Relaxed structures from a DFT study of interstitial H near the interface of Si3N4 on Si(111)

They can include metastable forms and reference structures, such as a clean host or a free molecule. Learned potentials proposed many of the starting structures, and made any amorphous part.

A periodic cell (H26N83Si172, charge +1), relaxed in r2SCAN:
281
Lattice="11.5491 0 0 0 13.3358 0 -0.9832 0.6514 26.3475" pbc="T T T"
Si 1.61 3.392 0.496
Si 7.425 6.513 0.453
Si 11.14 6.69 0.467
Si 3.615 6.932 0.567
Si 11.216 0.313 0.729
Si 5.273 3.606 0.7
Si 1.786 10.189 0.657
Si 5.684 10.213 0.715
Si 3.488 0.19 0.766
Si 9.317 10.241 0.921
Si 9.345 3.388 0.991
Si 7.486 0.186 1.145
Si 1.642 5.694 1.175
Si 11.316 9.006 1.256
Si 7.472 8.859 1.383
Si 5.441 5.766 1.525
Si 3.682 9.105 1.455
Si 1.57 12.401 1.489
Si 5.461 12.411 1.546
Si 3.485 2.386 1.568
Si 7.258 2.481 1.598
Si 9.321 5.668 1.588
Si 11.322 2.414 1.715
Si 9.428 12.423 1.8
Si 1.67 5.696 3.66
Si 11.325 9.02 3.712
Si 7.449 8.986 3.787
Si 3.635 9.058 3.813
Si 3.557 2.393 3.911
Si 7.386 2.424 3.936
Si 9.352 5.717 3.925
Si 5.512 5.751 3.885
Si 1.629 12.4 3.86
Si 5.483 12.413 3.885
Si 11.304 2.385 4.023
Si 9.424 12.394 4.079
Si 1.69 7.91 4.53
Si 3.564 4.624 4.626
Si 11.317 4.633 4.646
Si 9.399 7.954 4.613
Si 3.569 11.275 4.606
Si 7.42 11.251 4.596
Si 1.669 1.261 4.74
Si 5.484 1.291 4.704
Si 9.328 1.308 4.743
Si 7.417 4.629 4.706
Si 5.523 7.958 4.67
Si 11.331 11.213 4.68
Si 1.692 7.913 6.925
Si 3.591 11.276 6.949
Si -0.256 4.611 7.013
Si 3.587 4.603 7.013
Si 7.443 4.619 7.048
Si 9.382 7.944 6.976
Si 5.516 7.957 7.021
Si -0.233 11.272 7.019
Si 7.413 11.278 6.97
Si 1.677 1.272 7.085
Si 5.513 1.288 7.052
Si 9.337 1.285 7.091
Si 1.689 10.146 7.714
Si 9.353 10.176 7.706
Si 1.653 3.512 7.84
Si 5.53 3.512 7.849
Si -0.235 6.827 7.754
Si 3.601 6.811 7.791
Si 7.439 6.845 7.778
Si 5.497 10.185 7.79
Si -0.264 13.513 7.836
Si 3.609 13.47 7.79
Si 9.357 3.5 7.857
Si 7.405 13.489 7.86
Si 1.69 10.181 10.037
Si 9.353 10.177 10.028
Si -0.232 6.817 10.104
Si 7.428 6.835 10.124
Si 3.632 13.455 10.122
Si 1.642 3.511 10.217
Si 5.571 3.507 10.235
Si 9.344 3.477 10.234
Si 3.627 6.788 10.161
Si 5.497 10.182 10.152
Si -0.256 13.547 10.207
Si 7.402 13.48 10.254
Si -0.25 9.076 10.711
Si 3.611 2.352 10.81
Si 3.557 9.025 10.83
Si 7.448 9.066 10.832
Si 9.356 5.736 10.867
Si 1.693 12.396 10.877
Si 9.373 12.363 10.88
Si 1.686 5.747 10.997
Si -0.285 2.438 11.109
Si 5.559 5.727 11.073
Si 5.475 12.354 11.099
Si 7.444 2.345 11.157
Si -0.277 9.081 12.998
Si 3.605 2.336 13.107
Si 3.474 9.048 13.142
Si 7.402 9.083 13.15
Si 9.338 5.815 13.186
Si 9.383 12.338 13.201
Si 1.674 12.457 13.216
Si 1.719 5.824 13.396
Si -0.313 2.572 13.543
Si 5.601 5.757 13.51
Si 5.402 12.292 13.534
Si 7.474 2.3 13.64
Si 3.611 4.525 13.944
Si 9.364 8.054 13.879
Si -0.195 11.254 13.888
Si 1.656 1.384 14.014
Si 5.434 8.105 13.995
Si 7.455 11.242 14.025
Si 1.53 8.077 14.083
Si -0.286 5.028 14.213
Si 3.384 11.121 14.174
Si 9.539 1.054 14.297
Si 5.33 1.178 14.312
Si 7.636 4.651 14.349
H 4.859 3.74 15.526
H 7.632 11.037 15.496
N 3.841 3.846 15.647
N 9.68 8.227 15.595
N 5.388 8.694 15.622
N 0.159 11.224 15.626
N 1.948 1.557 15.73
H 7.132 2.14 15.798
N -0.541 5.872 15.83
N 1.04 8.432 15.805
N 3.004 10.455 15.815
N 9.862 13.585 15.859
N 8.104 4.806 16.046
H 9.357 9.111 15.978
N 4.795 1.178 16.068
H 6.152 8.362 16.209
Si 3.394 2.166 16.338
Si -0.425 7.623 16.32
Si 1.335 10.109 16.328
H 1.447 0.961 16.399
Si 4.308 9.573 16.626
H -0.292 3.169 16.666
Si 9.732 5.009 16.659
Si -0.566 12.397 16.66
N 7.128 2.265 16.809
N 10.289 3.386 16.87
Si 8.788 13.348 17.201
Si 7.139 3.943 17.285
N 7.064 13.007 17.261
Si 5.968 1.127 17.384
Si 4.064 4.415 17.383
N 5.666 4.641 17.53
H 3.209 7.648 17.51
H 8.196 7.853 17.541
H 3.516 12.402 17.553
H 1.981 5.408 17.674
N 5.226 10.573 17.669
N 9.69 11.901 17.668
N 0.66 13.08 17.727
N 3.662 8.512 17.793
N 3.278 2.89 17.868
N 2.92 5.53 18.038
N 10.845 8.159 18.049
N 0.996 10.408 18.024
Si 6.622 11.498 18.032
H 0.259 0.53 18.239
N 9.588 5.805 18.179
Si 9.668 2.709 18.307
N 9.391 1.038 18.435
Si 9.284 7.431 18.414
N 7.859 10.357 18.528
N 3.225 12.164 18.497
N 8.188 3.603 18.655
Si 1.56 11.945 18.707
N 5.122 1.43 19.006
H 10.08 5.368 18.951
Si 0.091 9.343 19.043
Si 9.252 11.211 19.141
H 0.177 3.488 19.201
Si 4.458 11.16 19.172
Si 4.442 8.382 19.302
N 6.133 8.114 19.368
H 7.333 1.065 19.531
Si 3.754 2.547 19.46
N -0.588 2.879 19.462
N 5.891 12.074 19.468
Si 7.348 9.255 19.681
Si 3.06 5.584 19.766
Si 8.692 0.664 19.946
H 1.682 1.579 19.925
N 8.482 7.778 20.003
N 10.35 10.156 20.009
N 3.706 7.123 20.144
Si 7.798 4.18 20.186
Si 5.582 13.582 20.168
N 4.061 4.16 20.254
N 6.608 5.415 20.284
N 4.133 9.819 20.262
N 8.596 12.326 20.311
N 1.189 9.006 20.354
N 1.507 11.976 20.438
N 2.432 1.987 20.479
N 1.519 6.111 20.54
Si 6.831 7.015 20.473
Si 2.203 7.695 20.836
H 9.084 7.883 20.829
N 9.292 4.525 20.938
Si 10.376 3.149 21.037
N 9.162 1.811 21.158
N 6.77 3.238 21.23
Si 5.507 4.415 21.222
N 7.201 9.939 21.216
N 4.371 12.95 21.257
Si 1.362 10.496 21.372
N 6.564 0.657 21.561
Si 2.769 12.515 21.619
Si 7.745 11.549 21.718
N 0.359 3.912 21.799
Si 10.216 10.104 21.79
Si 0.669 5.576 21.921
Si 7.604 1.959 21.974
Si 3.773 9.655 22.036
N 6.525 7.359 22.142
Si 2.055 1.975 22.203
N 2.743 10.941 22.335
N 2.737 8.264 22.376
Si 9.425 5.047 22.527
N -0.836 6.208 22.531
N 0.152 10.444 22.519
Si 6.604 8.979 22.551
N 9.124 11.172 22.603
Si 5.487 13.139 22.569
N 9.612 8.7 22.76
N 2.417 13.689 22.752
N 5.177 4.995 22.86
N 6.535 11.899 23.008
H 2.617 5.498 23.114
N 5.082 9.559 23.068
N 0.583 1.913 23.189
N 3.32 2.706 23.235
N 8.051 5.513 23.318
N 1.696 5.898 23.292
N 9.948 3.605 23.384
Si 6.451 6.118 23.39
Si 0.1 3.523 23.498
N 7.805 1.905 23.667
Si 10.488 7.483 23.657
Si 1.982 7.558 23.781
Si 8.909 9.927 23.797
Si 3.289 1.083 24.018
Si 4.38 3.861 23.996
N 4.954 13.917 24.001
N 0.431 8.218 24.135
N 7.291 9.538 24.084
Si 5.948 10.663 24.076
Si 0.202 9.957 24.18
Si 6.348 1.532 24.558
Si 9.119 2.669 24.581
Si 0.576 1.7 24.898
N 5.596 2.995 24.86
N 10.181 10.18 24.906
Si 8.35 5.709 25.003
H 3.919 7.986 24.971
H 2.05 11.191 24.976
N 9.68 6.881 25.129
N 0.628 3.484 25.165
H 6.278 3.671 25.203
N 6.725 6.455 25.151
N 2.973 7.674 25.173
H 4.943 12.264 25.221
N 10.341 1.466 25.347
H 3.333 5.558 25.32
N 1.144 10.844 25.267
H 10.139 11.112 25.304
N 2.159 0.993 25.375
N 3.861 4.696 25.387
N 5.054 11.261 25.377
N 8.544 4.04 25.587
H 7.659 13.326 25.594
H 8.141 11.285 25.832
N 7.058 0.762 25.857

A periodic cell (H26N83Si172, charge +1), relaxed in r2SCAN:
281
Lattice="11.5491 0 0 0 13.3358 0 -0.9832 0.6514 26.3475" pbc="T T T"
Si 1.613 3.391 0.495
Si 7.429 6.508 0.45
Si 11.142 6.687 0.463
Si 3.617 6.928 0.564
Si 11.221 0.311 0.732
Si 5.276 3.602 0.701
Si 1.788 10.187 0.653
Si 5.683 10.211 0.712
Si 3.49 0.189 0.775
Si 9.318 10.241 0.918
Si 9.346 3.387 0.996
Si 7.491 0.185 1.149
Si 1.644 5.692 1.173
Si 11.316 9.005 1.248
Si 7.472 8.857 1.376
Si 5.443 5.764 1.522
Si 3.684 9.102 1.451
Si 1.572 12.398 1.491
Si 5.465 12.41 1.545
Si 3.486 2.387 1.571
Si 7.26 2.48 1.6
Si 9.323 5.668 1.588
Si 11.324 2.413 1.715
Si 9.432 12.421 1.802
Si 1.671 5.697 3.658
Si 11.324 9.022 3.707
Si 7.445 8.99 3.776
Si 3.636 9.059 3.808
Si 3.557 2.395 3.913
Si 7.387 2.425 3.937
Si 9.352 5.72 3.924
Si 5.513 5.753 3.883
Si 1.629 12.4 3.86
Si 5.484 12.417 3.883
Si 11.304 2.385 4.022
Si 9.425 12.395 4.081
Si 1.691 7.912 4.524
Si 3.565 4.627 4.626
Si 11.317 4.634 4.643
Si 9.393 7.96 4.6
Si 3.57 11.276 4.603
Si 7.418 11.254 4.593
Si 1.669 1.261 4.738
Si 5.485 1.294 4.705
Si 9.329 1.309 4.743
Si 7.418 4.631 4.706
Si 5.524 7.961 4.664
Si 11.331 11.214 4.681
Si 1.693 7.918 6.917
Si 3.591 11.279 6.945
Si -0.258 4.614 7.008
Si 3.589 4.607 7.013
Si 7.443 4.622 7.048
Si 5.517 7.963 7.016
Si 9.367 7.956 6.959
Si -0.235 11.276 7.019
Si 7.407 11.285 6.966
Si 1.677 1.272 7.081
Si 5.513 1.293 7.052
Si 9.336 1.287 7.091
Si -0.251 6.841 7.717
Si 1.688 10.15 7.708
Si 9.346 10.184 7.7
Si 1.653 3.512 7.833
Si 3.605 6.817 7.785
Si 7.435 6.847 7.778
Si 5.495 10.19 7.791
Si -0.265 13.518 7.837
Si 3.61 13.472 7.789
Si 5.531 3.517 7.852
Si 9.357 3.502 7.857
Si 7.403 13.494 7.861
Si 1.688 10.188 10.03
Si 9.343 10.189 10.021
Si -0.267 6.842 10.054
Si 7.42 6.837 10.127
Si 3.634 13.459 10.12
Si 1.64 3.503 10.209
Si 5.579 3.509 10.24
Si 9.345 3.478 10.235
Si 3.64 6.803 10.155
Si 5.496 10.194 10.154
Si -0.258 13.551 10.209
Si 7.4 13.487 10.256
Si -0.259 9.092 10.695
Si 3.619 2.358 10.811
Si 3.555 9.036 10.831
Si 7.443 9.07 10.831
Si 9.352 5.737 10.862
Si 1.66 5.768 10.887
Si 1.693 12.401 10.872
Si 9.369 12.372 10.883
Si -0.283 2.443 11.117
Si 5.557 5.722 11.092
Si 5.476 12.362 11.113
Si 7.449 2.347 11.168
Si -0.327 9.139 12.979
Si 3.621 2.251 13.105
Si 3.474 9.057 13.143
Si 7.396 9.081 13.148
Si 9.358 5.814 13.182
Si 1.478 6.01 13.219
Si 9.375 12.364 13.206
Si 1.677 12.453 13.208
Si 5.697 5.77 13.54
Si -0.289 2.565 13.555
Si 5.415 12.289 13.554
Si 7.475 2.304 13.651
H 2.812 5.397 13.772
Si 9.356 8.052 13.879
Si -0.208 11.29 13.894
Si 5.428 8.111 14.014
Si 7.464 11.237 14.034
Si 1.662 1.356 14.05
Si 3.983 4.279 14.127
Si 1.484 8.174 14.067
Si -0.297 5.008 14.245
Si 3.391 11.128 14.185
Si 9.535 1.074 14.315
Si 5.339 1.164 14.357
Si 7.68 4.647 14.361
H 7.65 11.028 15.502
N 9.674 8.225 15.592
N 5.391 8.709 15.631
N 0.155 11.241 15.628
N 3.61 3.833 15.699
N 1.957 1.45 15.754
H 7.086 2.143 15.799
N -0.542 5.872 15.84
N 1.022 8.452 15.795
N 2.999 10.456 15.819
N 9.851 13.589 15.864
H 9.344 9.106 15.978
N 4.785 1.192 16.08
N 8.118 4.799 16.054
H 6.158 8.384 16.217
Si 3.36 2.2 16.341
Si -0.431 7.627 16.323
Si 1.327 10.124 16.334
H 1.516 0.79 16.404
Si 4.301 9.575 16.64
H -0.268 3.179 16.709
Si 9.738 5.001 16.679
Si -0.578 12.404 16.672
N 7.151 2.244 16.811
N 10.3 3.379 16.867
Si 8.77 13.354 17.205
Si 7.121 3.931 17.277
Si 4.053 4.379 17.309
N 7.052 13.002 17.27
Si 5.956 1.135 17.392
N 5.654 4.626 17.516
H 3.228 7.625 17.511
H 8.202 7.839 17.543
H 3.522 12.426 17.578
H 2.002 5.4 17.668
N 5.221 10.572 17.679
N 9.676 11.9 17.665
N 0.654 13.068 17.741
N 3.658 8.503 17.795
N 3.266 2.862 17.901
N 2.942 5.513 18.033
N 10.844 8.16 18.046
N 0.993 10.409 18.028
Si 6.618 11.495 18.043
H 0.297 0.554 18.227
N 9.603 5.8 18.194
Si 9.662 2.702 18.301
N 9.393 1.032 18.439
Si 9.287 7.424 18.424
N 7.856 10.351 18.531
N 3.225 12.16 18.512
N 8.185 3.599 18.649
Si 1.56 11.944 18.721
N 5.136 1.424 19.022
H 10.065 5.354 18.98
Si 0.093 9.339 19.046
Si 9.249 11.206 19.141
H 0.167 3.502 19.187
Si 4.457 11.155 19.184
Si 4.442 8.372 19.304
N -0.585 2.877 19.45
N 6.135 8.108 19.369
H 7.341 1.063 19.546
Si 3.761 2.54 19.471
N 5.893 12.062 19.485
Si 7.348 9.249 19.686
Si 3.077 5.567 19.75
H 1.646 1.68 19.925
Si 8.7 0.658 19.952
N 8.484 7.773 20.007
N 10.35 10.151 20.009
N 3.713 7.112 20.146
Si 7.796 4.17 20.182
Si 5.588 13.575 20.179
N 4.066 4.148 20.272
N 6.61 5.407 20.288
N 4.133 9.809 20.266
N 8.599 12.319 20.314
N 1.192 8.996 20.354
N 2.438 1.965 20.498
N 1.524 6.1 20.532
Si 6.83 7.006 20.473
N 1.508 11.967 20.45
Si 2.207 7.68 20.831
H 9.083 7.877 20.835
N 9.292 4.515 20.936
Si 10.382 3.145 21.025
N 9.175 1.805 21.163
N 6.776 3.229 21.234
Si 5.509 4.405 21.226
N 7.203 9.932 21.22
N 4.375 12.95 21.271
Si 1.367 10.485 21.377
N 6.575 0.646 21.573
Si 2.772 12.507 21.629
Si 7.745 11.545 21.72
N 0.35 3.906 21.793
Si 10.216 10.1 21.79
Si 0.67 5.568 21.909
Si 7.613 1.953 21.978
Si 3.774 9.642 22.039
N 6.529 7.351 22.143
Si 2.067 1.954 22.213
N 2.747 10.929 22.341
N 2.736 8.251 22.375
Si 9.43 5.039 22.525
N -0.835 6.205 22.523
N 0.153 10.434 22.52
Si 6.606 8.97 22.553
N 9.125 11.167 22.607
Si 5.493 13.133 22.58
N 9.612 8.695 22.76
N 2.424 13.671 22.776
N 5.184 4.986 22.866
N 6.536 11.888 23.014
H 2.613 5.484 23.108
N 5.083 9.546 23.072
N 0.593 1.911 23.193
N 3.33 2.691 23.246
N 8.055 5.506 23.318
N 1.693 5.884 23.288
N 9.954 3.609 23.398
Si 6.455 6.11 23.389
Si 0.105 3.521 23.495
N 7.813 1.903 23.672
Si 10.49 7.475 23.652
Si 1.981 7.545 23.777
Si 8.91 9.92 23.798
Si 3.299 1.074 24.032
Si 4.387 3.853 24
N 4.965 13.91 24.016
N 0.432 8.209 24.136
N 7.293 9.529 24.088
Si 5.948 10.652 24.078
Si 0.203 9.948 24.18
Si 6.358 1.532 24.564
Si 9.125 2.668 24.586
Si 0.584 1.7 24.901
N 5.604 2.993 24.87
N 10.182 10.173 24.909
Si 8.355 5.703 25.001
H 3.919 7.971 24.965
H 2.047 11.19 24.97
N 9.683 6.875 25.127
N 0.635 3.483 25.166
H 6.288 3.671 25.204
N 6.729 6.449 25.151
N 2.972 7.664 25.17
H 4.95 12.26 25.218
H 3.331 5.548 25.32
N 1.145 10.838 25.266
H 10.143 11.109 25.295
N 2.163 0.991 25.386
N 10.348 1.465 25.352
N 3.862 4.689 25.389
N 5.054 11.256 25.376
N 8.544 4.037 25.593
H 7.672 13.33 25.6
H 8.143 11.291 25.831
N 7.072 0.766 25.864

A periodic cell (H26N83Si172, charge +1), relaxed in r2SCAN:
281
Lattice="11.5491 0 0 0 13.3358 0 -0.9832 0.6514 26.3475" pbc="T T T"
Si 1.607 3.396 0.493
Si 7.422 6.515 0.454
Si 11.136 6.691 0.467
Si 3.611 6.933 0.571
Si 11.215 0.315 0.731
Si 5.271 3.609 0.701
Si 1.783 10.19 0.658
Si 5.681 10.216 0.713
Si 3.486 0.194 0.771
Si 9.315 10.244 0.922
Si 9.342 3.391 0.995
Si 7.485 0.19 1.147
Si 1.638 5.696 1.176
Si 11.313 9.008 1.259
Si 7.469 8.862 1.384
Si 5.438 5.769 1.527
Si 3.681 9.108 1.456
Si 1.568 12.402 1.491
Si 5.46 12.414 1.546
Si 3.481 2.391 1.568
Si 7.256 2.484 1.601
Si 9.317 5.671 1.59
Si 11.32 2.417 1.716
Si 9.427 12.425 1.802
Si 1.67 5.699 3.661
Si 11.323 9.022 3.715
Si 7.447 8.99 3.787
Si 3.636 9.062 3.815
Si 3.557 2.397 3.912
Si 7.386 2.428 3.939
Si 9.351 5.72 3.928
Si 5.512 5.755 3.888
Si 1.629 12.403 3.862
Si 5.484 12.418 3.887
Si 11.304 2.388 4.024
Si 9.424 12.397 4.081
Si 1.691 7.913 4.53
Si 3.565 4.628 4.629
Si 11.317 4.636 4.647
Si 9.396 7.957 4.616
Si 3.57 11.28 4.61
Si 7.419 11.255 4.598
Si 1.669 1.264 4.741
Si 5.484 1.296 4.706
Si 9.328 1.312 4.745
Si 7.417 4.633 4.712
Si 5.524 7.963 4.673
Si 11.331 11.216 4.683
Si 1.696 7.915 6.924
Si -0.253 4.615 7.012
Si 3.59 4.607 7.016
Si 9.378 7.947 6.98
Si 5.519 7.962 7.026
Si -0.232 11.274 7.022
Si 3.594 11.281 6.954
Si 7.414 11.282 6.972
Si 1.68 1.275 7.086
Si 5.514 1.294 7.056
Si 9.339 1.288 7.093
Si 7.445 4.622 7.055
Si -0.235 6.833 7.747
Si 1.692 10.148 7.713
Si 9.353 10.179 7.709
Si 1.656 3.514 7.84
Si 3.606 6.815 7.795
Si 7.436 6.846 7.792
Si 5.499 10.191 7.798
Si -0.262 13.517 7.837
Si 3.612 13.476 7.797
Si 5.531 3.518 7.856
Si 9.362 3.503 7.859
Si 7.407 13.493 7.862
Si 1.695 10.178 10.035
Si 9.354 10.18 10.031
Si -0.234 6.826 10.093
Si 7.421 6.834 10.142
Si 3.637 13.463 10.131
Si 1.649 3.517 10.217
Si 5.575 3.512 10.245
Si 9.354 3.48 10.235
Si 3.634 6.791 10.164
Si 5.501 10.191 10.162
Si -0.253 13.55 10.208
Si 7.404 13.484 10.256
Si -0.248 9.081 10.711
Si 3.615 2.361 10.825
Si 3.563 9.028 10.836
Si 7.449 9.069 10.84
Si 9.362 5.74 10.863
Si 1.696 12.394 10.867
Si 9.375 12.367 10.88
Si 1.683 5.758 10.978
Si -0.273 2.441 11.113
Si 5.552 5.723 11.107
Si 5.478 12.364 11.115
Si 7.454 2.349 11.154
Si -0.269 9.082 12.998
Si 3.611 2.34 13.126
Si 3.488 9.051 13.149
Si 9.37 5.813 13.181
Si 7.409 9.084 13.159
Si 9.387 12.341 13.201
Si 1.679 12.438 13.202
Si 1.766 5.827 13.362
Si 7.491 2.314 13.629
Si -0.29 2.566 13.55
Si 5.632 5.749 13.566
Si 5.411 12.318 13.558
Si 9.376 8.05 13.877
Si -0.196 11.252 13.889
Si 1.665 1.345 14.021
Si 3.656 4.514 13.982
Si 5.443 8.105 14.012
Si 7.46 11.247 14.033
Si 1.54 8.076 14.078
Si -0.247 5.033 14.202
Si 3.396 11.126 14.179
Si 9.545 1.059 14.295
Si 5.346 1.227 14.311
Si 7.663 4.655 14.337
H 7.648 11.042 15.502
N 9.688 8.213 15.596
N 5.394 8.71 15.633
N 0.151 11.223 15.629
N 1.942 1.426 15.747
N 3.307 3.933 15.696
H 7.161 2.087 15.782
H 2.298 4.092 15.78
N -0.515 5.862 15.83
N 1.048 8.43 15.803
N 3.002 10.461 15.819
N 9.852 13.588 15.858
N 8.116 4.808 16.035
H 9.363 9.096 15.981
N 4.807 1.289 16.059
H 6.163 8.392 16.221
Si -0.414 7.618 16.32
Si 1.332 10.111 16.328
H 1.468 0.785 16.398
Si 3.337 2.14 16.357
Si 9.743 5.002 16.649
Si 4.303 9.578 16.634
H -0.306 3.133 16.665
Si -0.586 12.393 16.661
N 7.207 2.219 16.793
N 10.279 3.375 16.86
Si 7.129 3.913 17.225
Si 8.767 13.365 17.196
Si 3.995 4.383 17.332
N 7.042 13.008 17.259
Si 5.974 1.154 17.382
N 5.606 4.533 17.351
H 3.214 7.646 17.509
H 8.197 7.842 17.536
H 3.504 12.379 17.55
H 1.981 5.535 17.696
N 5.216 10.577 17.68
N 9.667 11.907 17.663
N 0.642 13.066 17.733
N 3.656 8.513 17.798
N 3.234 2.86 17.888
N 10.848 8.153 18.049
N 0.994 10.405 18.026
Si 6.612 11.501 18.037
N 2.924 5.522 18.066
H 0.26 0.533 18.231
N 9.6 5.797 18.171
Si 9.642 2.709 18.296
N 9.388 1.035 18.441
Si 9.286 7.422 18.41
N 7.849 10.357 18.527
N 3.218 12.167 18.501
N 8.156 3.608 18.634
Si 1.552 11.942 18.713
H 10.106 5.366 18.937
N 5.129 1.442 19.004
Si 0.088 9.341 19.044
Si 9.243 11.212 19.138
H 0.146 3.516 19.179
Si 4.452 11.165 19.182
Si 4.436 8.384 19.308
N -0.607 2.895 19.446
N 6.127 8.113 19.365
H 7.33 1.059 19.534
Si 3.748 2.543 19.468
N 5.888 12.075 19.477
Si 7.345 9.252 19.678
Si 3.063 5.583 19.781
Si 8.691 0.661 19.95
H 1.645 1.657 19.922
N 8.478 7.771 19.996
N 10.344 10.156 20.006
Si 7.784 4.184 20.169
N 3.705 7.128 20.158
Si 5.585 13.59 20.167
N 4.062 4.157 20.253
N 6.585 5.414 20.253
N 4.128 9.82 20.267
N 8.59 12.324 20.312
N 1.184 9.006 20.358
N 1.503 11.975 20.443
N 2.425 1.981 20.489
N 1.517 6.113 20.546
Si 6.824 7.011 20.467
Si 2.198 7.697 20.843
H 9.079 7.875 20.823
N 9.276 4.529 20.93
Si 10.367 3.157 21.025
N 9.16 1.815 21.156
N 6.77 3.246 21.229
Si 5.503 4.415 21.221
N 7.199 9.933 21.214
N 4.366 12.964 21.254
Si 1.36 10.497 21.377
N 6.56 0.666 21.564
Si 2.766 12.517 21.621
Si 7.739 11.544 21.715
N 0.341 3.916 21.791
Si 10.211 10.105 21.788
Si 0.658 5.577 21.92
Si 7.603 1.965 21.975
Si 3.768 9.653 22.041
N 6.524 7.353 22.137
Si 2.055 1.966 22.21
N 2.742 10.943 22.338
N 2.727 8.266 22.384
Si 9.416 5.046 22.522
N 10.701 6.211 22.526
Si 6.602 8.974 22.549
N 0.147 10.444 22.52
N 9.119 11.173 22.602
Si 5.483 13.143 22.567
N 9.606 8.702 22.759
N 2.416 13.682 22.764
N 5.174 4.995 22.859
N 6.526 11.896 23
H 2.599 5.488 23.126
N 5.079 9.551 23.069
N 0.581 1.916 23.189
N 3.32 2.702 23.238
N 8.044 5.51 23.319
N 1.681 5.895 23.297
N 9.941 3.61 23.386
Si 6.446 6.117 23.391
Si 0.092 3.524 23.494
N 7.803 1.908 23.668
Si 10.48 7.483 23.656
Si 1.972 7.555 23.786
Si 8.905 9.929 23.796
Si 3.289 1.081 24.025
Si 4.379 3.86 23.997
N 4.954 13.915 24.005
N 0.422 8.218 24.137
N 7.287 9.537 24.082
Si 5.943 10.66 24.072
Si 0.196 9.957 24.181
Si 6.347 1.533 24.56
Si 9.115 2.672 24.583
Si 0.574 1.705 24.899
N 5.593 2.994 24.863
N 10.175 10.182 24.906
Si 8.346 5.708 25.003
H 3.908 7.992 24.971
H 2.044 11.191 24.975
N 9.674 6.881 25.128
N 0.624 3.488 25.162
H 6.274 3.67 25.208
N 6.72 6.456 25.15
N 2.966 7.671 25.176
H 4.944 12.264 25.218
N 10.339 1.469 25.348
H 3.34 5.565 25.319
N 1.14 10.842 25.268
H 10.134 11.113 25.304
N 2.156 0.997 25.379
N 3.86 4.698 25.386
N 5.052 11.261 25.374
N 8.539 4.041 25.59
H 7.663 13.332 25.597
H 8.137 11.288 25.833
N 7.06 0.766 25.859
